DFT results

pristine tungsten (110) substrate, surface W atom (bonded to 10 W, and to O of the adsorbate; 0.1 Å above the adsorbate-free surface's top heavy atom) beside the adsorbed product of the step AlMe2(OiPr) → AlMe(OiPr)* + Me*, coverage 0.88 per nm² | r2SCAN+rVV10 (remark: the product may have lower forms) | minimum bond distance r_min(W–W): 2.68 Å | longest W-W bond distance: 3.25 Å | W(surface)-O(adsorbate) bond distance: 2.11 Å